Computed values

Formula  Symmetry  Case  Theory  Theoretical band-gap energy [eV]  experimental value
CsRb₃P₂Cl₁₀  Pmm2  -  hybrid DFT (HSE06)  3.97  -
BeHg₃S₄  P4̄3m  biaxial ε∥ = +1.2%, (001) plane  M06-SX  1.50  -
purple plague (AuAl₂)  Fm3̄m  shear strain of +3% between the [001] and [110] directions  AM05  0.00  unstrained AuAl2 (Fm-3m): band gap 0 eV (a metal, no gap)
YAuOS  Cmme  +1% biaxial strain in the (001) plane  B3LYP  1.72  -
V₅W₃Pd₄  I4mm  I4mm site ordering, fraction of unlike pairs = 67%  HISS  0.00  -
rhombohedral BiFeO₃  -  biaxial ε∥ = +1%, (112̄0) plane  HISS  4.29  -
RbCdInCl₆  P312  -  DFT-PBEsol  3.60  -
Li₂I₃BrF₂  I4mm  -  hybrid DFT (HSE06)  0.68  -
Rb₄KNaAs₂  P6̄m2  -  hybrid DFT (HSE06)  0.44  -
Sr₄Pd₂Au  R3m  R3m site ordering, fraction of unlike pairs = 75%  MS-PBEl  0.00  -
SrCaPd₂CuGe₃  P1  under uniaxial strain of +1% in the [001] direction  PBEsol+DMFT  0.00  -
CuAlSe₂  R3m  -  PBE0  0.86  CuAlSe2 (chalcopyrite, I-42d): band gap 2.65 eV (110 K, direct)